{"compound": "the reaction Rh(CH2CHCHCH2)(Cp)* + O* → Rh(CH2CHCHCH)(Cp)* + OH* on Rh(100)", "method": "rev-vdW-DF2", "transition-state C–H bond length for the bond being broken [Å]": 1.34, "hydrogen-oxygen distance in the activated complex (bond being formed) [Å]": 1.27, "imaginary frequency of the transition state (magnitude, rigid slab) [cm-1]": 1423, "transition-state net Bader charge of the adsorbate [e]": -0.96, "change in forward activation energy on including zero-point energy [eV]": -0.18}